## indium gallium zinc oxide [P2/m], manganese substituting for gallium, Ga and Zn ordered in rows, charge 0, spin 2, about Cs symmetry, nucleus: Zn with 4 O at 1.97 to 2.03 Å, 3.13 Å from the atom with the most spin, mean of 2 alike
r2SCAN on HSE06 geometries results
⁶⁷Zn quadrupolar coupling constant C<sub>Q</sub>: 8.75 MHz
Voronoi atomic spin population ρ: 0.003 electrons

## wurtzite zinc(II) oxide, pair made of nitrogen substituting for oxygen and nitrogen substituting for oxygen, charge +1, spin 1/2, about C1 symmetry, nucleus: Zn with 3 O at 1.95 to 2.00 Å and 1 Zn at 2.57 Å, 5.25 Å from the atom with the most spin
PBEsol on HSE06 geometries results
remark: this charge is never the stable one
⁶⁷Zn quadrupolar coupling constant C<sub>Q</sub>: 15.3 MHz
Voronoi atomic spin population ρ: 0.019 electrons

## diamond cubic elemental silicon, pair made of a zinc substitutional and a germanium substitutional, charge +1, spin 3/2, about C3v symmetry, nucleus: Zn with 3 Si at 2.44 to 2.45 Å and 1 Ge at 2.49 Å, part of the defect and with the most spin
r2SCAN on HSE06 geometries results
remark: the ground state is unsure; probably depends on the cell's size; sensitive to the k-mesh
⁶⁷Zn quadrupolar coupling constant C<sub>Q</sub>: 5.83 MHz
Voronoi atomic spin population ρ: 0.287 electrons